crystal; space group; functional; specific surface energy [J m-2]
Ho5Tl4(10-11) surface; P6_3/mcm, #193; DFT (PBEsol); 1.12